Ba2LuPO6 (Fm-3m)
functional: PBEsol
calculated bandgap energy: 4.54 eV

cadmium mercury zinc selenide Cd2HgZn2Se5 (R3m)
functional: r²SCAN
directional harmonic mean hole mass ⟨1/m_h*⟩⁻¹: 0.231 m_e